DFT (r2SCAN) predicts that hexagonal Mg₂PdGa₃ (P6₃/mmc) has a V/N of 16.8 Å³/atom. r2SCAN+rVV10 shifted to the HSE06 gap gives monoclinic SrSnS₂ (P2₁/c) a n∞ of 2.76, an electronic part of the relative permittivity (εel) of 7.61, a real refractive index (589 nm) of 3.38, a birefringence in the long-wavelength limit of 0.066, a birefringence at 589 nm of 0.322 and a direct absorption onset at α = 1 μm⁻¹ of 2.04 eV. r2SCAN+rVV10 gives Ba2ZnHfTe5 (Cmc21) a bulk modulus B0 of 35 GPa. hybrid DFT (HSE06) gives Y5RhSe4 (I4/mmm) a calculated bandgap energy of 0.00 eV. DFT (r2SCAN) predicts that V4Co2Si5 (Ibam) has a dNN(Co–Si) of 2.31 Å, a dNN(V–Si) of 2.36 Å and a dNN(Si–Si) of 2.37 Å. DFT (r2SCAN) predicts that tetragonal RbKH₂Cl₄ (I422) has an average Bader volume per Rb atom of 27.3 Å^3, an average Bader volume per K atom of 22.6 Å^3, an average Bader volume per H atom of 2.8 Å^3 and an average Bader volume per Cl atom of 35.9 Å^3. DFT (r2SCAN) gives monoclinic Ta₂Nb₂C₃ (C2/m) a Fermi-level density of states g(EF) in the presence of SOC of 0.36 per eV per atom and an E_coh with spin-orbit coupling of 7.92 eV/atom. r2SCAN+U predicts that monoclinic FeSbO₂F₂ (C2/c) has a C11 of 224 GPa, a C12 of 47.5 GPa, a C13 of 34.1 GPa, a C22 of 104 GPa, a C23 of 37.1 GPa and a C33 of 119 GPa. r2SCAN+rVV10 gives trigonal SrBr₂·6H₂O (P321) an electric field gradient Vzz at Sr of 0.25 ×10²¹ V/m², an asymmetry parameter of the electric field gradient at Sr of 0.00, a magnitude of the Sr quadrupole coupling constant of 1.85 MHz, a highest NQR transition frequency for Sr of 0.308 MHz, an electric field gradient Vzz at Br of -5.89 ×10²¹ V/m² and an asymmetry parameter of the electric field gradient at Br of 0.00. GW (G0W0@HSE06) gives trigonal Ge₃Te₂Se (P3̄m1) a calculated bandgap energy of 0.41 eV. DFT (r2SCAN) gives rhombohedral V₂MoCr (R3̄m) a normalized volume derivative of the magnetic moment, (V/M)(dM/dV) of 9.01 and an incompressibility K of 144 GPa. r2SCAN+rVV10 predicts that monoclinic C₄H₈Cl₄N₃O₂P₃ (Cc) has a hole effective mass along a of 3.3 mₑ and a m*h,b of 7.7 mₑ. DFT (r2SCAN) predicts that cubic Ca₃Rh₄Si₄ (I4̄3m) has a CIELAB lightness L* of 71, a colour parameter a* of -2, a color parameter b* of 0.00 and a chroma (C*ab) of 2. DFT (r2SCAN) gives orthorhombic Mg₅Ga (Cmmm) a V/N of 21.0 Å³/atom. r2SCAN+U gives MnFeTi(PO4)3 (R3c) an electric field gradient Vzz at Ti of 0.191 ×10²¹ V/m², an asymmetry parameter of the electric field gradient at Ti of 0.00, a magnitude of the Ti quadrupole coupling constant of 1.14 MHz, a highest NQR transition frequency for Ti of 0.244 MHz, an electric field gradient Vzz at P of 1.83 ×10²¹ V/m² and an asymmetry parameter of the electric field gradient at P of 0.73. DFT (r2SCAN) gives V5Ru2 (C2/m) a real part of the dielectric function at 633 nm of 5.6 and an optical dielectric constant (imaginary part, 633 nm) of 34. r2SCAN+U gives orthorhombic WO(PO₄) (P2₁2₁2₁) a m*h,b of 1.3 mₑ, a hole effective mass along a of 1.6 mₑ and a hole effective mass along the c axis of 2.5 mₑ. DFT (r2SCAN) gives triclinic Zn₂V₂O₇ (P1̄) a C11 of 172 GPa, a C12 of 95.4 GPa, a C13 of 84.1 GPa, a C22 of 169 GPa, a C23 of 90.2 GPa and a C33 of 154 GPa. DFT (r2SCAN) gives monoclinic Sr₂InTaO₆ (P2₁/c) a magnitude of the In quadrupole coupling constant of 16.9 MHz, a highest NQR transition frequency for In of 2.79 MHz, an electric field gradient Vzz at Ta of 2.09 ×10²¹ V/m², an asymmetry parameter of the electric field gradient at Ta of 0.56, a magnitude of the Ta quadrupole coupling constant of 160 MHz and a highest NQR transition frequency for Ta of 33.1 MHz. DFT (r2SCAN) predicts that triclinic C₁₂H₉ClN₂O₂Ru (P1̄) has a band gap Eg neglecting spin-orbit coupling (r2SCAN) of 2.54 eV. DFT (r2SCAN) gives tetragonal Mg₃VRh₄ (P4/mmm) an electric field gradient Vzz at V of 1.15 ×10²¹ V/m², an asymmetry parameter of the electric field gradient at V of 0.00, a magnitude of the V quadrupole coupling constant of 1.45 MHz and a highest NQR transition frequency for V of 0.310 MHz. r2SCAN+rVV10 gives triclinic C₁₀H₁₂O₃ (P1̄) an effective mass of electrons at an angle of 6° to the crystallographic b axis of 2.9 mₑ, an effective electron mass at 33° to the [101̄] direction of 5.6 mₑ and an effective electron mass at 17° to the [101] direction of 6.5 mₑ. r2SCAN shifted to the HSE06 gap predicts that Sr3MoO6 (C2/m) has a refractive index n along [010] at λ = 589 nm of 2.14, a n (λ = 589 nm, E at 25° to c) of 2.15 and an index of refraction at 589 nm along a principal axis tilted 58° from a of 2.19. r2SCAN+U gives rhombohedral Mg₂TaMoO₆ (R3) a V/N of 11.1 Å³/atom.